{"formula": "SnSb2Te4", "case": "isolated sheet, +1.6% biaxial strain in its plane", "xc": "DFT-r2SCAN", "ionization potential [eV]": 5.19}
{"formula": "ordered W0.5Mo0.5S0.5Se1.5", "sg": "P3m1", "xc": "MACE-MPA-0+D3(BJ) (machine-learned potential)", "volume [Å3/atom]": 19.7}
{"formula": "rock-salt PbSe", "sg": "Fm-3m", "case": "+1.6% biaxial strain in the (110) plane", "lab value": "unstrained PbSe (rocksalt, Fm-3m): smallest direct gap 0.29 eV (300 K)", "xc": "GW (G0W0 from PBE)", "calculated direct gap Eg,dir [eV]": 0.646}
{"formula": "Co2CuAl2", "sg": "R-3m", "case": "-3.6% biaxial strain in the (0001) plane", "xc": "PET-OMat-S (machine-learned potential)", "volume [Å3/atom]": 12.0}
{"formula": "TiMoSeTe3", "sg": "P3m1", "xc": "rev-vdW-DF2", "calculated bandgap energy [eV]": 0.00}
{"formula": "Ca4NSbBr2", "sg": "I-4m2", "xc": "DFT-PBEsol", "volume [Å3/atom]": 25.9}
{"formula": "Li2ScTaCo4", "sg": "R-3m", "xc": "MACE-MPA-0 (machine-learned potential)", "elastic modulus C44 [GPa]": 45.56}
{"formula": "matlockite-type SrFCl", "sg": "P4/nmm", "xc": "HSEsol", "calculated bandgap energy [eV]": 7.21}
{"formula": "low cristobalite (SiO2)", "case": "+1.2% uniaxial strain along [100]", "xc": "DFT-PBEsol", "harmonic mean of the directional hole effective masses [m_e]": 1.739, "strain energy Es [meV per atom]": 0.069, "uniaxial normal stress (compression negative) [GPa]": 0.542}
{"formula": "TiMo3N2", "sg": "Imm2", "xc": "DFT-r2SCAN", "electronic density of states near the Fermi level (within about 0.2 eV) [states/eV per atom]": 0.349}
{"formula": "MoCr3O8", "sg": "Cmmm", "case": "at 1.5 GPa", "xc": "DFT-PBEsol", "electronic density of states near the Fermi level (within about 0.4 eV) [states/eV per atom]": 0.362, "spin polarization near EF [%]": 75.62, "largest local spin magnetic moment μ_spin [Bohr magnetons]": 2.507}
{"formula": "HfSiSe", "sg": "P4/nmm", "case": "-1% biaxial strain in the (001) plane", "xc": "DFT-PBEsol", "remark": "without LO-TO splitting", "highest phonon wavenumber at q = 0 (without LO–TO splitting) [cm⁻¹]": 341}
{"formula": "Sb2Te3", "sg": "R-3m", "xc": "PBE+D4", "lowest zone-centre optic mode frequency (negative when imaginary) [cm⁻¹]": 52.15}
{"formula": "PdCl2", "sg": "C2/m", "xc": "vdW-DF2", "remark": "doubtful: it relaxed to a cell whose proportions differ from the given one's by over 8%", "calculated direct gap Eg,dir [eV]": 0.813}
{"formula": "Rb2PdF6", "sg": "Fm-3m", "xc": "DFT-PBEsol", "static dielectric constant ε0": 5.8}
{"formula": "demicheleite-(Br) (BiSBr)", "case": "+3.6% uniaxial strain along [010], other dimensions held", "xc": "PET-OMat-S+D3(BJ) (machine-learned potential)", "strain energy Es [meV per atom]": 6.258, "uniaxial normal stress (compression negative) [GPa]": 2.023}